[PBEsol] GeZnTe2 [I4/mcm]: formation energy from the elements = 0.1 eV per atom